DFT results

Compound & Space group & Method & Remark & Energy of mixing from Cs2LiSb and Rb2LiSb in the Cmcm structure [meV/atom] \\
\hline
CsRbLiSb & P21/m & vdW-DF-C09 & doubtful: it includes the strain energy of another functional's geometry & -1.502 \\